Computed values

With DFT (r2SCAN), we obtain for bismuth magnesium titanate (Bi₂MgTiO₆) (R3, No. 146) a mass density of 7.72 g/cm3, a ΔE vs. competing phases of 14 meV per atom and an atomization energy per atom of 5.05 eV atom⁻¹.